Task: estimate the DFT (r2SCAN) result for Ta6NbMo2 (C2/m, No. 12).
Answer: average partial charge on tantalum by Bader partitioning 0.15 e, average partial charge on niobium by Bader partitioning 0.41 e and average partial charge on molybdenum by Bader partitioning -0.64 e

Q: What does DFT (r2SCAN) give for Y2Au5Al8Si2 (Cmmm, No. 65)?
A: The reflectivity (450 nm) is 38 %, the reflectivity (550 nm) is 41 %, the reflectivity (633 nm) is 55 % and the reflectivity (650 nm) is 57 %.

Q: What does DFT (r2SCAN) give for Y4CuAg3 (P4/mmm, No. 123) (remark: metallic, and in good metals electrons carry most of the heat)?
A: The B/G is 2.29, the longitudinal sound velocity is 4.15 km/s, the transverse wave speed cT is 2.18 km/s, the average speed of sound is 2.44 km/s, the θD is 255 K and the minimum phonon thermal conductivity is 0.58 W m⁻¹ K⁻¹.

Q: What does DFT (r2SCAN) give for Zr3Cu3Zn8 (Immm, No. 71)?
A: The average atomic basin volume of zirconium from Bader analysis is 15.5 Å^3, the average atomic basin volume of copper from Bader analysis is 13.7 Å^3 and the average atomic basin volume of zinc from Bader analysis is 15.7 Å^3.

Q: What does DFT (r2SCAN) give for TiV2Cr2 (Cmcm, No. 63)?
A: The plasma frequency ωp is 3.62 eV, the rms band velocity at the Fermi level is 2.63 ×10⁵ m/s, the electrical resistivity times electron MFP is 10.9 ×10⁻¹⁶ Ω m², the smallest principal plasma frequency is 2.55 eV, the largest principal value of ωp is 4.52 eV and the product of resistivity and electron mean free path along the most favourable axis is 6.47 ×10⁻¹⁶ Ω m².

Task: estimate the hybrid DFT (HSE06) result for ZnCr2(PO4)2 (C2/c).
Answer: theoretical band-gap energy 3.4 eV

Task: estimate the r2SCAN+rVV10 result for Y8InSb3Te4 (R-3m, No. 166).
Answer: antimony 5s occupation number per atom 1.5, Sb 5s-band center vs. EF (occupied states) -9.86 eV, antimony 5p occupation number per atom 3.9, Sb 5p-band center vs. EF (occupied states) -2.92 eV, tellurium 5s occupation number per atom 1.6 and Te 5s-band center vs. EF (occupied states) -12.56 eV

Task: estimate the r2SCAN+rVV10 result for C22H24O8 (P-1, No. 2).
Answer: mean atomic volume 9 Å³ per atom